Calculated properties

Crystal  Symmetry  System  Method  Remark  Result
splitting of a free NClBr molecule into neutral NBr and Cl fragments  -  -  B2GP-PLYP-D3(BJ)//ωB97X-D3(BJ)  not checked against measurements  bond dissociation energy (BDE) at 0 K 1.98 eV
CaAg2Ge2  I4/mmm  -  r2SCAN  not checked against measurements  Ca s-orbital share of the PDOS at E_F 1 %; Ca p-orbital share of the PDOS at E_F 1 %; Ca d-orbital share of the PDOS at E_F 7 %; Ag s-orbital share of the PDOS at E_F 4 %; Ag p-orbital share of the PDOS at E_F 5 %; Ag d-orbital share of the PDOS at E_F 12 %
gas-phase ion-pair formation e⁻ + allyl → CH2=C=CH2⁺ + H⁻ + e⁻  -  parent molecule: allyl radical  ωB97M-V//ωB97X-D3(BJ)  not checked against measurements  thermochemical threshold E_th(0 K) 11.05 eV
HCOOH adsorbed on germanium (100)-(2×1) terminated with one H per dimer atom  -  undissociated, 0.78 molecules/nm²  RPBE-D3//r²SCAN+rVV10  not checked against measurements  adsorbate binding energy E_b (more negative = stronger binding) -0.26 eV
a-InGaZnO4 at a low density of 5.24 g/cm³  -  O atom (neighbours Ga at 1.92 Å (which has 4 O), Ga at 1.94 Å (4 O), Zn at 2.00 Å (3 O), Zn at 2.34 Å (4 O); 2.68 Å from the defect) at an O vacancy (charge 0; the missing O was bonded to 2 In and 2 Zn; nearest metals In at 1.7 Å, Zn at 1.9 Å, In at 2.1 Å, Zn at 2.1 Å and Ga at 3.4 Å), broadened by 1 eV, energy scale aligned to the experimental peak of ZnO  r²SCAN with half a core hole  not checked against measurements; a learned potential made the glass  O K-edge absorption intensity at the top of peak 1 of 3 (as a cross section) 1.37 Mb; cross section at the 2nd of 3 maxima in the O K-edge NEXAFS 0.82 Mb; photoabsorption cross-section σ at the 3rd of 3 O K-edge peaks 0.74 Mb
a-HfO2 slab with 6.7 surface OH per nm²  -  full inhibitor layer of trimethylamine (bound by NMe3 → NMe3*), 1.19 nm² surface unit cell, packing density 1.7 molecules/nm²  HSE06-D3(BJ)//r²SCAN+rVV10  r2SCAN+rVV10 missed its lab check on layers' densities and losses; one more molecule would fit; one patch of a glass that a learned potential made; this layer may not form  total reaction energy of the layer divided by its number of molecules -0.96 eV; ΔE_r of re-attaching the weakest-held molecule -0.70 eV
diamond cubic Si  Fd-3m  C_i–C_i, charge -1, spin 1/2, about Cs symmetry, nucleus: Si with 1 C at 1.79 Å and 3 Si at 2.33 to 2.38 Å, 1.79 Å from the atom with the most spin  r²SCAN on HSE06 geometries  -  ∫(ρ↑ − ρ↓) dV over the atom's Voronoi cell 0.009 electrons
pair of neutral Mn and Ag atoms in vacuum  -  lowest-energy state found, zero impact parameter, as a function of c.m. collision energy  scalar-relativistic PBE0  not checked against measurements  classical turning point at 1 eV 1.980 angstrom; classical turning point at 3 eV 1.834 angstrom; classical turning point at 10 eV 1.601 angstrom; classical turning point at 30 eV 1.348 angstrom; classical turning point at 100 eV 1.056 angstrom; classical turning point at 300 eV 0.819 angstrom
CH3CH2CHC* → CH3CHCHC* + H* on the Si-terminated tetragonal WSi2(112) surface  -  -  r²SCAN+rVV10//rev-vdW-DF2  not checked against measurements  ΔE of reaction with adsorbates at infinite separation -0.79 eV
4H-SiC  P63mc  F on C's site, 4H polytype, hexagonal (h) C site, charge -1, F relaxed off the site, no free-carrier scattering, 1e20 defects/cm³  PBEsol (partly with r²SCAN force constants) + T-matrix and Boltzmann transport  the same calculation in r2SCAN missed its lab check on dopants that give free carriers; the defect's scattering is probably a little low; from a small supercell, whose images affect the defect strongly  κ_lat perpendicular to c at 300 K 153 W m-1 K-1; κ_L ∥ c at 300 K 134 W m-1 K-1
bulk ZnF2  P42/mnm  etch reaction ZnF2(s) + NH3(g) → ZnF2(NH3)(g)  RPBE//r²SCAN+rVV10  only r2SCAN+rVV10 has a lab check's verdict  ΔE_rxn per atom removed (overall reaction) 0.61 eV
single Co adatom on α-cristobalite SiO2(101) with 4.9 Si-CH3 per nm²  -  non-reacted adsorption configuration  rev-vdW-DF2  the same calculation in r2SCAN+rVV10 missed its lab check; rests on an intact structure that is metastable against reacting with the surface  atomic binding energy to the surface, referenced to the atom in vacuum (positive if bound) 0.34 eV
HfSi2  Cmcm  brittle cleavage parallel to the (010) crystallographic plane, C49 structure, axes c < a < b, cut between atomic planes 1.55 Å apart, with Si outermost on both sides  r2SCAN  -  decohesion energy without relaxation at a separation of 0.15 Å beyond the equilibrium interplanar spacing 0.110 J/m2; decohesion energy without relaxation at a separation of 0.3 Å beyond the equilibrium interplanar spacing 0.392 J/m2; decohesion energy without relaxation at a separation of 0.45 Å beyond the equilibrium interplanar spacing 0.776 J/m2; decohesion energy without relaxation at a separation of 0.6 Å beyond the equilibrium interplanar spacing 1.201 J/m2; decohesion energy without relaxation at a separation of 0.8 Å beyond the equilibrium interplanar spacing 1.765 J/m2; decohesion energy without relaxation at a separation of 1.05 Å beyond the equilibrium interplanar spacing 2.373 J/m2
CsCl-type TiOs  -  -  PBEsol + Boltzmann transport with electron-phonon scattering  the same calculation in r2SCAN missed its lab check on Hall coefficients for a constant mean free path  weak-field ordinary Hall coefficient at 295 K 10.2 ×10⁻¹⁰ m³/C; phonon-limited Hall mobility μ_H at 295 K 270 cm² V⁻¹ s⁻¹
an isolated pair of neutral Kr and Nb atoms  -  lowest electronic state found, spin-unrestricted  scalar-relativistic LDA  unlike r2SCAN's  excess of α over β electrons at an interatomic distance of 0.6 Å 1; excess of α over β electrons at an interatomic distance of 0.7 Å 1; excess of α over β electrons at an interatomic distance of 0.8 Å 1; excess of α over β electrons at an interatomic distance of 1 Å 1; excess of α over β electrons at an interatomic distance of 1.6 Å 3
pseudomorphic Nb on a WSe2 monolayer  -  -  rev-vdW-DF2  the same calculation in r2SCAN+rVV10 missed its lab check on wetting; the program warned about an electronic state  binding energy per atom of the first monolayer relative to free atoms (positive = bound) 4.72 eV
fluorinated silica glass (SiOF) at 7 at.% F (simulated as Si36F8O68)  -  reaction Si-F + H2O → Si-OH + HF of one molecule with one Si-F bond, one 1.58 Å bond sampled as typical, leaving F initially bonded to 1 Si, attacked Si lying 1.58 Å from its F neighbour and 1.60, 1.61 and 1.61 Å from its three O neighbours  PBE0-D3(BJ) on r²SCAN+rVV10 geometries  the glass is a bond-switching model  calculated band gap at Γ of the host cell before the molecule is added 8.47 eV; calculated HOMO–LUMO gap of the reactant-complex cell at Γ 8.16 eV; calculated transition-state band gap at Γ 8.36 eV; calculated product-state energy gap of the cell at the Gamma point 8.44 eV
pair of neutral Al and Co atoms in vacuum  -  lowest-energy state found, zero impact parameter, as a function of c.m. collision energy  scalar-relativistic LDA  not checked against measurements  classical turning point at 1000 eV 0.441 angstrom; classical turning point at 3000 eV 0.2923 angstrom
AuAl  P2_1/m  Al_Au center, 2e Au site with nearest neighbour Al at 2.61 Å (β = 92°)  RPBE + defect scattering theory  not checked against measurements  orientationally averaged specific residual resistivity (dilute limit) 6.71 μΩ cm per at.%
water-induced Si–H bond rupture in Si(GeH3)F2–H, a cluster model for SiGe, in aqueous solution  -  neat H₂O, 3 added explicit H₂O, associative route other than the lowest-lying one located  ωB97M-V/C-PCM//B3LYP-D4  this method missed its lab check; rough, as a constrained structure stands in for a saddle  Gibbs free energy of activation ΔG‡ at 25 °C for the greatest climb from the reactants or any previously reached minimum 76.3 kJ mol⁻¹
amorphous mixed oxide of indium, gallium and zinc in the atomic proportions 4:2:3  -  O atom (bonded to 1 In, 1 Ga and 1 Zn at 1.83 to 2.18 Å), non-defective cell, melt-quench realization 3  r²SCAN with semicore states  such values missed their lab check; a learned potential made the glass  oxygen-17 quadrupolar coupling C_Q 3.46 MHz
bare Cu(111) surface  -  C atom (in C6H16NSi; bonded to H, N and 2 C; one of 2 alike) of reacted SiH3(NiPr2) (split into C6H16NSi (on Cu) and H (on Cu)), coverage 1.14 × 10¹⁴ cm⁻²  r²SCAN ΔSCF on r²SCAN+rVV10 geometries  not checked against measurements; other products may be lower; the hole is probably overscreened in this small cell; a charge-transfer final state, so the main line may lie higher  core-level C 1s binding-energy shift (relative to C bonded to H, N and 2 C in gaseous SiH3(NiPr2), after adding the adsorbate-free surface's work function) -0.42 eV; final-state (screening) part of the C 1s shift (relative to C bonded to H, N and 2 C in gaseous SiH3(NiPr2), after adding the adsorbate-free surface's work function) -1.48 eV
wurtzite ZnO  -  Li_Zn center, in the q = -1 charge state  PBEsol  -  on-site force constant of Li along the softest direction 4.4 eV/Å²; intermediate principal on-site spring constant k_mid of lithium 4.7 eV/Å²; largest eigenvalue of the on-site force-constant matrix of Li 4.7 eV/Å²
Mo(C6H6)2 on amorphous Si2N2O with 1.7 NH2/nm², 3.4 OH/nm² and 3.4 NH/nm²  -  undissociated, 0.85 molecules/nm²  r²SCAN+rVV10  one small patch, and a learned potential made the glass; the surface is metastable, as it has a lower form  total Bader charge summed over the adsorbate atoms, net of nuclear charge 0.03 e; adsorption-induced change in vacuum level, ΔE_vac -0.46 eV
amorphous Ga-Zn oxide (Ga:Zn = 1:1)  -  O atom (bonded to 2 Ga and 1 Zn; 2.69 Å from the defect) at an O vacancy (charge +2; the missing O was bonded to 2 Ga and 2 Zn; nearest metals Ga at 2.5 Å, Zn at 2.6 Å, Zn at 3.0 Å, Ga at 3.1 Å and Zn at 3.1 Å)  LAK on r²SCAN geometries  such values missed their lab check; a learned potential made the glass  oxygen-17 quadrupolar coupling C_Q 5.64 MHz
W  Im-3m  Cu_W center  PBEsol  this method missed its lab check  diagonal component of the isotropic elastic dipole tensor, P_11 = P_22 = P_33 (positive for lattice expansion) -6.0 eV
interstitial O near the interface of amorphous SiO2 on amorphous InGaZnO4  -  2.9 Å into the amorphous InGaZnO4 from interface 2, bonded to 2 O + 1 Zn at charge +2, bonded to 1 In + 1 Si + 2 Zn at charge -2, Fermi level at the VBM of amorphous InGaZnO4, against O2 molecules  HSE06  one site in one model; includes a wider rearrangement of the stack; not converged with the cell's size; an unsure charge correction; its depth differs with its charge; not checked against measurements  E_f (q = -2) 4.60 eV
surface reaction (CH3)3CNH2(ads) + O(ads) → CH3C(CH2)(CH3)NH2(ads) + OH(ads) on Mo(110)  -  -  r²SCAN+rVV10//rev-vdW-DF2  the same calculation in rev-vdW-DF2 missed its lab check  activation energy relative to the separately adsorbed reactants 1.45 eV
interstitial C near the interface of SiO2 on 4H-SiC(11-20)  -  0.9 Å into the amorphous SiO2 from interface 1, bonded to 1 C + 1 O at charge +2, bonded to 1 O at charge -2  HISS  one site in one model; includes a wider rearrangement of the stack; the defect moves or rebonds away from this site; not converged with the cell's size; its depth differs with its charge; the same calculation in HSE06 missed its lab check  disproportionation energy U_eff for 2 D^q → D^(q+1) + D^(q−1), q = 0 4.20 eV; disproportionation energy U_eff for 2 D^q → D^(q+1) + D^(q−1), q = -1 -1.22 eV
amorphous Ga-Zn oxide (Ga:Zn = 2:1)  -  Ga atom (bonded to 5 O at 1.87 to 2.19 Å), defect-free, quenched sample 1  r²SCAN with semicore states  such values missed their lab check; a learned potential made the glass  ⁷¹Ga NMR quadrupolar coupling parameter C_Q 8.7 MHz
wurtzite AlN  P6_3mc  Ta_i center  HSE06  the guest may have taken a host atom's site  d_NN(Ta–N) at q = +4 1.95 angstrom
Ru–CH3C(CH)CHC(CH2)CH3 bond cleavage in adsorbed Ru(CH3C(CH)CHC(CH2)CH3) on Ru(0001), with both fragments staying adsorbed  -  -  r²SCAN+rVV10//rev-vdW-DF2  this method puts whole depositions too far uphill  ΔE of reaction with adsorbates at infinite separation -0.49 eV